crystal	case	method	remark	bond dissociation energy at 0 K [eV]
the gas-phase dissociation Hf(MeCp)2Me(OMe) → Hf(MeCp)2(OMe) + CH3	-	ωB97M-V//ωB97X-D3(BJ)	not checked against measurements	2.86
PtCl(CO)2 + Cl channel of gas-phase PtCl2(CO)2 dissociation	-	ωB97M-V//ωB97X-D3(BJ)	not checked against measurements	3.32
MoS + O channel of gas-phase MoOS dissociation	-	r2SCAN-D4//ωB97X-D3(BJ)	not checked against measurements	6.43
the gas-phase dissociation MoOCl(NH2) → MoCl(NH2) + O	-	PBE0-D3(BJ)//ωB97X-D3(BJ)	not checked against measurements; a ground state's spin is unsure	6.30
Rh(CO)(N2) → Rh(CO) + N2 (gas phase)	-	r2SCAN-D4//ωB97X-D3(BJ)	not checked against measurements	1.00
gas-phase dissociation 4-CF3C6H4NH2 → C7H6F2N (SMILES Nc1ccc([C](F)F)cc1) + F	parent molecule: 4-(trifluoromethyl)aniline	PBE0-D3(BJ)//ωB97X-D3(BJ)	not checked against measurements	4.91
gas-phase dissociation SnCl3(NEtMe) → SnCl2(NEtMe) + Cl	-	B2GP-PLYP-D3(BJ)//ωB97X-D3(BJ)	not checked against measurements	3.22
gas-phase dissociation GaMe3(AsH3) → GaMe2(AsH3) + CH3	-	r2SCAN-D4//ωB97X-D3(BJ)	not checked against measurements	2.95
the gas-phase dissociation Si(NCO) → Si + NCO	-	B2GP-PLYP-D3(BJ)//ωB97X-D3(BJ)	not checked against measurements	4.76
the gas-phase dissociation InMe2(tBu) → InMe2 + tBu	-	r2SCAN-D4//ωB97X-D3(BJ)	not checked against measurements	1.85
TaO(NH2)2 → TaO(NH2) + NH2 (gas phase)	-	CCSD(T)//ωB97X-D3(BJ)	not checked against measurements	4.50
gas-phase dissociation AlMe2(O2CH) → AlMe(O2CH) + CH3	-	r2SCAN-D4//ωB97X-D3(BJ)	not checked against measurements	3.42
Mo(CO)2(NO) → Mo(CO)2 + NO (gas phase)	-	B2GP-PLYP-D3(BJ)//ωB97X-D3(BJ)	not checked against measurements; spin-contaminated; a ground state's spin is unsure	2.58
gas-phase dissociation IrCp(NCMe) → Ir(NCMe) + Cp	NCMe: acetonitrile	r2SCAN-D4//ωB97X-D3(BJ)	not checked against measurements	3.51
gas-phase dissociation GaMe2(OCH2CF3) → GaMe2 + OCH2CF3	-	r2SCAN-D4//ωB97X-D3(BJ)	not checked against measurements	4.10
the gas-phase dissociation RuO3F2 → RuO3F + F	-	ωB97M-V//ωB97X-D3(BJ)	not checked against measurements; spin-contaminated	1.64
CrO + F channel of gas-phase CrOF dissociation	-	B2GP-PLYP-D3(BJ)//ωB97X-D3(BJ)	not checked against measurements; spin-contaminated	5.73
splitting of SiS(g) into atomic silicon and atomic sulfur	-	ωB97M-V//ωB97X-D3(BJ)	not checked against measurements	6.39
the gas-phase dissociation Zr(OtBu)4 → Zr(OtBu)3 + OtBu	-	ωB97M-V//ωB97X-D3(BJ)	not checked against measurements	5.04
gas-phase dissociation SeH(OEt) → Se(OEt) + H	-	r2SCAN-D4//ωB97X-D3(BJ)	not checked against measurements	2.89
gas-phase dissociation W(tBu)Cl5 → WCl5 + tBu	-	PBE0-D3(BJ)//ωB97X-D3(BJ)	not checked against measurements	0.50
YBr(NH2) + Br channel of gas-phase YBr2(NH2) dissociation	-	r2SCAN-D4//ωB97X-D3(BJ)	not checked against measurements	4.81
RhCl + O channel of gas-phase RhOCl dissociation	-	r2SCAN-D4//ωB97X-D3(BJ)	not checked against measurements	4.32
gas-phase dissociation GeH(OMe) → GeH + OCH3	-	CCSD(T)//ωB97X-D3(BJ)	not checked against measurements	3.83
the gas-phase dissociation MoCp → Mo + Cp	-	B2GP-PLYP-D3(BJ)//ωB97X-D3(BJ)	not checked against measurements	2.48
the gas-phase dissociation ZrCl4(py) → ZrCl4 + pyridine	py: pyridine	B2GP-PLYP-D3(BJ)//ωB97X-D3(BJ)	not checked against measurements	1.07
Y(OH)2 → Y(OH) + OH (gas phase)	-	r2SCAN-D4//ωB97X-D3(BJ)	not checked against measurements	5.26
SOF3 + F channel of gas-phase SOF4 dissociation	-	B2GP-PLYP-D3(BJ)//ωB97X-D3(BJ)	not checked against measurements	3.57
AlH2(NCO) → AlH2 + NCO (gas phase)	-	CCSD(T)//ωB97X-D3(BJ)	not checked against measurements	5.36
gas-phase dissociation 1,3-C4F6 → CF2CFCFCF + F	parent molecule: hexafluoro-1,3-butadiene	CCSD(T)//ωB97X-D3(BJ)	not checked against measurements	5.46
gas-phase dissociation RuCpMe → RuCp + CH3	-	r2SCAN-D4//ωB97X-D3(BJ)	not checked against measurements	2.90
ZrF3(C2H4) + F channel of gas-phase ZrF4(C2H4) dissociation	-	r2SCAN-D4//ωB97X-D3(BJ)	not checked against measurements	5.85